compound & symmetry & system & method & remark & result \\
\hline
3C-SiC & - & under biaxial strain of +1% in the (111) plane & PET-OMAD-S (machine-learned potential) & - & energy relative to the unstrained cell 3.541 meV/atom; mean in-plane stress, positive in tension 5.374 GPa \\
CsCl-type MnPd & - & under biaxial strain of +2.4% in the (001) plane & DFT-r2SCAN & not the ground state; doubtful & energy relative to the unstrained cell -7.179 meV/atom \\
cubic V$_3$Si & - & under uniaxial strain of +1.5% in the [111] direction, other dimensions fixed & DFT-r2SCAN & doubtful & energy relative to the unstrained cell 2.276 meV/atom \\
hexagonal Laves phase Mn$_2$Co$_3$Ge & - & (11$\bar{2}$0) plane strained biaxially by -1.5%, remaining dimensions unchanged & PET-OMat-S (machine-learned potential) & - & energy relative to the unstrained cell 5.309 meV/atom; mean in-plane stress, positive in tension -4.673 GPa \\
tetragonal Ge2 Ir1 Rh1 Sr1 & I$\bar{4}$m2 & (110) plane strained biaxially by +1.5%, remaining dimensions unchanged & PET-MAD-S 1.6 (machine-learned potential) & - & energy relative to the unstrained cell 5.178 meV/atom; mean in-plane stress, positive in tension 2.787 GPa \\
tetragonal Mg1 Na1 Sb1 & P4/nmm & uniaxially strained by +2% along [110] & PET-OMAD-S+D3(BJ) (machine-learned potential) & - & energy relative to the unstrained cell 1.243 meV/atom; uniaxial stress, positive in tension 0.782 GPa \\
In4Al2NAs5 & P3m1 & -2% biaxial strain in the (0001) plane & DFT-PBEsol & - & energy relative to the unstrained cell 8.100 meV/atom; mean in-plane stress, positive in tension -2.653 GPa \\
NaCdI3 & R-3 & +1% biaxial strain in the (0001) plane & DFT-PBEsol & - & energy relative to the unstrained cell 0.551 meV/atom; mean in-plane stress, positive in tension 0.304 GPa \\
monoclinic Ag2 Ba1 Ge1 S3 Se1 & P2$_1$ & (100) plane strained biaxially by -3%, remaining dimensions unchanged & DFT-PBEsol & - & energy relative to the unstrained cell 16.59 meV/atom; mean in-plane stress, positive in tension -3.776 GPa \\
cubic Al1 Co2 Mn1 & Fm$\bar{3}$m & under biaxial strain of -0.75% in the (001) plane & PET-OMat-S (machine-learned potential) & - & energy relative to the unstrained cell 1.198 meV/atom; mean in-plane stress, positive in tension -2.227 GPa \\
orthorhombic Hg4 Se4 Te1 Zn1 & Imm2 & under biaxial strain of -2% in the (001) plane & DFT-r2SCAN & - & energy relative to the unstrained cell 3.377 meV/atom; mean in-plane stress, positive in tension -0.906 GPa \\
tetragonal Ba1 Cu2 O2 & I4$_1$/amd & under biaxial strain of -1.5% in the (110) plane & PET-OMAD-S (machine-learned potential) & - & energy relative to the unstrained cell 2.600 meV/atom; mean in-plane stress, positive in tension -1.725 GPa \\
rhombohedral O3 Te1 & R$\bar{3}$c & [1$\bar{1}$00], [11$\bar{2}$0] shear strain component = +2.25% & DFT-r2SCAN & - & energy relative to the unstrained cell 2.289 meV/atom; shear stress 2.824 GPa \\
orthorhombic Pd2 V1 & Immm & under biaxial strain of +1% in the (010) plane & PET-MAD-S 1.6 (machine-learned potential) & - & energy relative to the unstrained cell 1.380 meV/atom; mean in-plane stress, positive in tension 1.596 GPa \\
trigonal Al1 Ga2 In5 N8 & P3m1 & [1$\bar{1}$00], [11$\bar{2}$0] shear strain component = +3.38% & DFT-r2SCAN & - & energy relative to the unstrained cell 3.452 meV/atom; shear stress 2.347 GPa \\
hexagonal GeSb4Te7 & P-3m1 & +1.5% shear strain between [0001] and [1-100] & rev-vdW-DF2 & - & energy relative to the unstrained cell 0.775 meV/atom; shear stress 0.530 GPa \\
monoclinic Cd2 Ge3 O8 & C2/m & uniaxially strained by -1.2% along [100] & CHGNet 0.3.0 (machine-learned potential) & - & energy relative to the unstrained cell 0.633 meV/atom; uniaxial stress, positive in tension -1.324 GPa \\
orthorhombic As6 Ga1 In7 P2 & Pmm2 & under biaxial strain of +1% in the (001) plane & GAM & - & energy relative to the unstrained cell 1.236 meV/atom; mean in-plane stress, positive in tension 0.681 GPa \\
monoclinic ordered Sc$_{0.75}$In$_{0.25}$N & C2/c & under biaxial strain of -1.5% in the (001) plane & MACE-MPA-0 (machine-learned potential) & - & energy relative to the unstrained cell 7.234 meV/atom; mean in-plane stress, positive in tension -6.774 GPa \\
monoclinic Pd1 Pt5 S12 & C2/m & uniaxially strained by -0.8% along [100] & r2SCAN+D3(BJ) & - & energy relative to the unstrained cell 0.604 meV/atom; uniaxial stress, positive in tension -1.227 GPa \\
Sr3SiO & Pnma & -1.2% biaxial strain in the (001) plane & MACE-MPA-0 (machine-learned potential) & - & energy relative to the unstrained cell 2.267 meV/atom; mean in-plane stress, positive in tension -1.205 GPa \\
Rb2CuPo2 & Ibam & +1% biaxial strain in the (001) plane & PET-MAD-S 1.6 (machine-learned potential) & - & energy relative to the unstrained cell 0.720 meV/atom; mean in-plane stress, positive in tension 0.294 GPa \\
tetragonal Ag1 La1 O8 W2 & I$\bar{4}$ & uniaxially strained by +0.5% along [110] & MACE-MPA-0 (machine-learned potential) & - & energy relative to the unstrained cell 0.034 meV/atom; uniaxial stress, positive in tension 0.156 GPa \\
1T-HfSe2 & P-3m1 & +4.5% uniaxial strain along [1-100], other dimensions held & DFT (LDA) & - & energy relative to the unstrained cell 18.18 meV/atom; uniaxial stress, positive in tension 5.441 GPa \\
orthorhombic Mo1 Pd1 & Pmma & under biaxial strain of +3% in the (100) plane & PET-OMAD-S (machine-learned potential) & - & energy relative to the unstrained cell 31.27 meV/atom; mean in-plane stress, positive in tension 10.61 GPa \\
GdBi2O4Cl & P4/mmm & -1% biaxial strain in the (001) plane & MACE-MPA-0 (machine-learned potential) & - & energy relative to the unstrained cell 2.351 meV/atom; mean in-plane stress, positive in tension -2.154 GPa \\
cubic Mg1 Mn1 Nb6 & Pm$\bar{3}$ & uniaxially strained by -2.4% along [111] & MACE-MPA-0 (machine-learned potential) & - & energy relative to the unstrained cell 4.136 meV/atom; uniaxial stress, positive in tension -2.985 GPa \\
HT-TiPtGe & - & under biaxial strain of -2.25% in the (001) plane & DFT-r2SCAN & - & energy relative to the unstrained cell 15.53 meV/atom; mean in-plane stress, positive in tension -7.033 GPa \\
tetragonal Au1 Co1 Cu1 Ni2 & P4mm & under biaxial strain of +0.8% in the (001) plane & DFT-HSE06 & doubtful & energy relative to the unstrained cell -17.96 meV/atom; mean in-plane stress, positive in tension 0.695 GPa \\
rhombohedral Co3 Mo1 Si4 & R3 & under biaxial strain of -1% in the (0001) plane & PET-OMat-S (machine-learned potential) & - & energy relative to the unstrained cell 2.279 meV/atom; mean in-plane stress, positive in tension -3.052 GPa \\
tetragonal O2 Sr1 & I4/mmm & uniaxially strained by -2% along [100] & DFT (LDA) & - & energy relative to the unstrained cell 2.650 meV/atom; uniaxial stress, positive in tension -3.226 GPa \\
monoclinic Co2 Cu3 Pt2 & C2/m & (001) plane strained biaxially by +1.5%, remaining dimensions unchanged & EAM (force field) & - & energy relative to the unstrained cell 6.186 meV/atom; mean in-plane stress, positive in tension 5.265 GPa \\